DFT results

[r2SCAN+rVV10] bare Co(0001), surface Co atom (bonded to 9 Co, and to O of the adsorbate; 0.1 Å above the adsorbate-free surface's top heavy atom; one of 3 alike) beside adsorbed atomic O, coverage 1.19 per nm²: shortest bond length Co-Co = 2.43 Å, longest bond length Co-Co = 2.56 Å, bond length Co-O (to the adsorbate) = 1.85 Å